Si_2O≡Si dangling bond near the Si(001)/HfSiO<sub>4</sub> interface, 0.7 Å into the Si from interface 1, the upper (001) face of Si against HfSiO4, total charge 0, reaction: among the atoms of Si• + HCl, a step that breaks O-Hf and O-H and forms Si-H and Si-Cl by HSE06 (remark: one path at one site in one model; not checked against measurements) => formation energy of the final state from the neutral dangling bond and gas-phase HCl 0.04 eV
amorphous indium gallium zinc oxide with an atomic ratio of In:Ga:Zn = 1:3:2, O atom (bonded to 2 Ga and 1 Zn; to 1 Ga and 2 Zn without the defect; 2.62 Å from the defect) at an O vacancy with one H 2.1 Å away (charge -1; as H on metal; the missing O was bonded to 1 In, 1 Ga and 1 Zn; the metals nearest to the vacant site are Zn at 1.5 Å, Ga at 1.6 Å, In at 2.4 Å, Ga at 3.1 Å and Zn at 3.3 Å) by HSE06 on r²SCAN geometries (remark: such values missed their lab check; a learned potential made the glass; the structure isn't a minimum in HSE06; metals trap two of the electrons, and in HSE06 such forms are almost never as stable as charge +1) => NQCC C_Q for ¹⁷O 5.81 MHz
CSi (space group F-43m), substitutional As on the Si site at the C-core 90° Shockley partial, Burgers vector 1/6⟨112⟩, line along ⟨110⟩, glide plane (111), core structure: glide set, with the double-period reconstruction, one defect per 12.3 Å of line by r2SCAN (remark: this method missed its lab check in Si) => defect–dislocation binding energy at E<sub>F</sub> = E<sub>V</sub> + 0.52 eV, positive for attraction 0.26 eV, defect–dislocation binding energy at E<sub>F</sub> = E<sub>V</sub> + 1.72 eV, positive for attraction 0.26 eV
the aqueous oxidation of the Al-P bond of AlCl2(H2O)-PH2 (a cluster model of AlP) by H2O2, 3 further explicit waters, etchant at 1 mol/L, multistep oxidation by r²SCAN-D4/SMD//B3LYP-D4 (remark: this method missed its lab check; the metal has fewer neighbors than in many solids, so may react far more easily than its film; the metal may hold too few waters; ωB97M-V's barriers on metals are below measured ones) => free energy of activation ΔG<sub>act</sub> (25 °C, max. rise from reactants or any prior minimum) 35.0 kJ/mol, base-10 logarithm of the per-bond Eyring rate in s⁻¹ at 25 °C and an etchant concentration of 1 mol L⁻¹ 6.7
Ta(CH<sub>3</sub>O)<sub>5</sub>(NH<sub>2</sub>)(a) + H(a) → Ta(CH<sub>3</sub>O)<sub>4</sub>(NH<sub>2</sub>)(a) + CH<sub>3</sub>OH(a) on an ε-TaN(10-11) slab terminated by N atoms by rev-vdW-DF2 => Ta–O distance in the transition state, breaking bond 3.74 angstrom, O-H bond length in the transition state (forming bond) 1.31 angstrom, modulus of the imaginary harmonic frequency of the transition structure on a rigid slab 1320 cm-1, transition-state net Bader charge of the adsorbate -0.99 e, ZPE difference between transition state and initial state -0.20 eV
the reaction HCO* → CH* + O* on Sc/Si-terminated ScSi(010) (axes c < a < b) by rev-vdW-DF2 => C–O distance in the transition state, breaking bond 1.92 angstrom, modulus of the imaginary harmonic frequency of the transition structure on a rigid slab 580 cm-1, transition-state net Bader charge of the adsorbate -2.30 e, ZPE difference between transition state and initial state -0.07 eV
a single Co adatom on bare monoclinic ZrO2(-111), unreacted with the surface by rev-vdW-DF2 (remark: the same calculation in r2SCAN+rVV10 missed its lab check; rests on an intact structure that is metastable against reacting with the surface) => E<sub>b</sub> = E<sub>slab</sub> + E<sub>atom</sub> − E<sub>slab</sub>+atom 1.79 eV
reaction Ti(CH3)2Cp2* → Ti(CH2)(CH3)Cp2* + H* on Si/Ti-terminated Ti5Si3(0001) by harmonic transition-state theory on rev-vdW-DF2 (remark: this method missed its lab check on barriers; the program warned about an electronic state; only an estimate, as no saddle converged) => log10 k<sub>fwd</sub> (s⁻¹) at 200 °C 9.0, log10 k<sub>fwd</sub> (s⁻¹) at 300 °C 9.7, log10 k<sub>fwd</sub> (s⁻¹) at 400 °C 10.2, log10 of the reaction probability per gas-surface collision at 300 °C 0.0
anatase TiO<sub>2</sub> co-doped with 4 Mg and 8 Sb on Ti sites per 12 formula units, lowest-energy configuration found, zero stress, space group Cm, ideal anatase axes with a ≤ b by PBEsol on r²SCAN+rVV10 geometries (remark: not checked against measurements) => ⟨Z*<sub>aa</sub>⟩ of O -1.98 e, average Born dynamical charge of O along b -1.91 e, mean Born effective charge Z*<sub>cc</sub> of O -1.88 e
amorphous AlF<sub>3</sub> model, ligand transfer F* + B(CH3)3 → CH3* + BF(CH3)2, which hands CH3 to a top Al atom (originally bonded to 5 F), simulation cell with a 1.39 nm² cross-section parallel to the surface by r²SCAN+rVV10 (remark: one site of one small amorphous model) => Bader atomic charge of the reacting aluminum atom in the transition-state structure 2.60 e, Bader atomic charge of the reacting fluorine atom in the transition-state structure -0.90 e, Bader atomic charge of the reacting boron atom in the transition-state structure 2.14 e, Bader atomic charge of the reacting carbon atom in the transition-state structure -0.70 e
rutile GeO<sub>2</sub> (space group P4<sub>2</sub>/mnm), iron incorporated on the germanium sublattice, charge +1, spin 3/2, about D2h symmetry, nucleus: O with 1 Fe at 1.88 Å and 2 Ge at 1.91 Å, 1.88 Å from the atom with the most spin, mean of 2 alike by r²SCAN on HSE06 geometries (remark: in a test radical the isotropic part was over 25% off the all-electron value) => isotropic ¹⁷O hyperfine constant A<sub>iso</sub> -3.23 MHz, electron–nuclear dipolar coupling constant T for ¹⁷O (A∥ = A<sub>iso</sub> + 2T) 3.31 MHz
a-InGaO (In:Ga = 2:1), O atom (bonded to 2 In and 2 Ga; 2.58 Å from the defect) at an O vacancy (charge 0; the missing O was bonded to 1 In and 2 Ga; nearest metals Ga at 1.5 Å, In at 2.1 Å, Ga at 2.1 Å, In at 3.0 Å and In at 3.5 Å) by LAK on r²SCAN geometries (remark: such values missed their lab check; a learned potential made the glass) => NQCC C_Q for ¹⁷O -2.12 MHz
gaseous Co(acac)(C2H4)⁻, anion of: (acetylacetonato)(ethylene)cobalt by ωB97M-V//ωB97X-D3(BJ) => spin multiplicity of the ground state 2
gas-phase protolysis Pt(CH3)2(cod) + HBr → Pt(CH3)(cod)Br + CH4, cod: 1,5-cyclooctadiene by transition-state theory with Eckart tunneling on PBE0-D3(BJ)//ωB97X-D3(BJ) (remark: the same calculation in ωB97M-V missed its lab check on rates) => log10 k at 100 °C (high-pressure limit, k in cm³ molecule⁻¹ s⁻¹) -16.0, log10 k at 200 °C (high-pressure limit, k in cm³ molecule⁻¹ s⁻¹) -15.6, log10 k at 300 °C (high-pressure limit, k in cm³ molecule⁻¹ s⁻¹) -15.3, log10 k at 400 °C (high-pressure limit, k in cm³ molecule⁻¹ s⁻¹) -15.1
amorphous HfO2 on amorphous SiO2, Hf atom (bonded to 2 H at 1.88 to 1.92 Å and 5 O at 2.01 to 2.33 Å; bonded to the added H; 1.4 Å into the amorphous HfO2 from the interface) at an O vacancy with added 2 H (charge -2; 1.1 Å into the amorphous HfO2 from the interface) in a stack by r²SCAN ΔSCF on HSE06 geometries (remark: atoms' shifts narrowly missed their lab check; one small model of the interface; the frozen core made Hf's shifts 21% too large in test molecules) => Hf 4f BE shift (reference: mean peak position inside the amorphous HfO<sub>2</sub>, defect absent) -1.66 eV
bare Mo(110), C atom (in C6H6N; bonded to H and 2 C, and to Mo of the surface; C-C 1.43 to 1.46 Å, C-surface Mo 2.25 Å; one of 2 alike) of the adsorbed product of the step aniline → NHPh* + H* (aniline dissociates at a bond to H), coverage 0.89 per nm² by r²SCAN ΔSCF on r²SCAN+rVV10 geometries (remark: not checked against measurements; the product may have lower forms) => core-level C 1s binding-energy shift (relative to C bonded to H and 2 C in gaseous aniline, C-C 1.39 to 1.40 Å, after adding the adsorbate-free surface's work function) -1.29 eV, initial-state part of the C 1s shift (relative to C bonded to H and 2 C in gaseous aniline, C-C 1.39 to 1.40 Å, after adding the adsorbate-free surface's work function) 1.47 eV, final-state (screening) part of the C 1s shift (relative to C bonded to H and 2 C in gaseous aniline, C-C 1.39 to 1.40 Å, after adding the adsorbate-free surface's work function) -2.76 eV